{"compound": "(110)-oriented rutile TiO2 with a bare surface", "system": "ligand transfer O* + SOCl2 → O-SOCl* + Cl*, which hands Cl to a top Ti atom (originally bonded to 5 O), 1.15 nm² cell", "method": "r²SCAN+rVV10", "remark": "sensitive to the slab's thickness", "interatomic Cl-Ti distance in the activated complex (bond made by the reaction) [Å]": 2.55, "interatomic S-O distance in the activated complex (bond made by the reaction) [Å]": 2.18, "S-Cl separation at the saddle point (bond broken in the reaction) [Å]": 2.46, "lower bound on the magnitude of the transition-state imaginary frequency [1/cm]": 166}